LDA run on Ge2STe (Cm), (010) surface, 8.0 Å film (remark: doubtful: it includes the strain energy of another functional's geometry) finished: surface energy per unit area = 0.39 J m-2
WC run on chalcopyrite AgInTe2, (110) surface, 6.8 Å film (remark: doubtful: it includes the strain energy of another functional's geometry) finished: surface energy per unit area = 0.28 J m-2
GGA-PBE run on HfPtSi2 (Pmc21), (010) surface, 6.8 Å film (remark: doubtful: it includes the strain energy of another functional's geometry) finished: surface energy per unit area = 2.41 J m-2
revPBE+D3(BJ) run on indium aluminum nitride (InAlN2) (P3m1), (11-20) surface, 6.7 Å film (remark: doubtful: it includes the strain energy of another functional's geometry) finished: surface energy per unit area = 1.76 J m-2
EAM (force field) run on intermetallic Fe2CoPt (Cmcm), (001) surface, 8.1 Å film finished: surface energy per unit area = 2.28 J m-2
GGA-PBE run on MnP-type ZrTe, (001) surface, 10.5 Å film finished: surface energy per unit area = 1.03 J m-2
GGA-PBEsol run on intermetallic Ta2W (Fmmm), (100) surface, 8.1 Å film finished: surface energy per unit area = 3.33 J m-2
GGA-PBE run on hafnium titanium silicide (HfTiSi2) (Pmc21), (010) surface, 5.1 Å film finished: surface energy per unit area = 2.31 J m-2
GGA-PBE run on titanium tantalum niobium carbide (TiTaNbC3) (Imm2), (010) surface, 4.4 Å film (remark: doubtful: it includes the strain energy of another functional's geometry) finished: surface energy per unit area = 1.67 J m-2
MACE-MPA-0 (machine-learned potential) run on Ti3Co2NiSi3 (Amm2), (110) surface, 6.9 Å film finished: surface energy per unit area = 2.60 J m-2
GGA-PBE run on InGaSb2 (P3m1), (11-20) surface, 8.9 Å film (remark: doubtful: it includes the strain energy of another functional's geometry) finished: surface energy per unit area = 0.29 J m-2
GGA-PBEsol run on orthorhombic PdSi, (001) surface, 12.2 Å film finished: surface energy per unit area = 1.81 J m-2
GGA-PBE run on CuGaSeTe (Cc), (010) surface, 8.2 Å film (remark: doubtful: it includes the strain energy of another functional's geometry) finished: surface energy per unit area = 0.27 J m-2
GGA-PBE run on B2 MgLa (Pm-3m), (110) surface, 8.4 Å film finished: surface energy per unit area = 0.78 J m-2
GGA-PBE run on orthorhombic LaTiO3 (Pnma), (001) surface, 5.5 Å film (remark: doubtful: it includes the strain energy of another functional's geometry) finished: surface energy per unit area = 1.14 J m-2
PET-OMat-S (machine-learned potential) run on magnesium iron oxide (MgFe2O3) (I4/mmm), (001) surface, 12.9 Å film finished: surface energy per unit area = 0.61 J m-2
PET-MAD-S 1.6 (machine-learned potential) run on InGaAsP (P3m1), (11-20) surface, 4.1 Å film finished: surface energy per unit area = 0.53 J m-2
MACE-MPA-0 (machine-learned potential) run on cadmium indium aluminum oxide (CdInAlO4) (R3m), (11-20) surface, 8.3 Å film finished: surface energy per unit area = 0.81 J m-2
SevenNet-l3i5 (machine-learned potential) run on ferroelectric orthorhombic HfO2, (100) surface, 5.2 Å film (remark: doubtful: the cells may differ in a second way, such as a distortion that only some of them made, so their differences needn't come from the stated change) finished: surface energy per unit area = 1.04 J m-2
GGA-PBEsol run on intermetallic NiAl3 (C2/m), (010) surface, 4.2 Å film finished: surface energy per unit area = 1.44 J m-2
LDA run on AgO4I (I41/a), (001) surface, 8.8 Å film finished: surface energy per unit area = 0.53 J m-2
GGA-PBEsol run on TiW2CN2 (P-6m2), (11-20) surface, 4.3 Å film finished: surface energy per unit area = 3.62 J m-2
GGA-PBEsol run on magnesium zinc oxide (MgZnO2) (P3m1), (11-20) surface, 6.6 Å film (remark: doubtful: it includes the strain energy of another functional's geometry) finished: surface energy per unit area = 1.38 J m-2
EAM (force field) run on hcp Ag (P63/mmc), (0001) surface, 21.1 Å film finished: surface energy per unit area = 0.85 J m-2 [experiment: Ag (Fm-3m): mean surface energy = 1.1 J/m² (at the melting point)]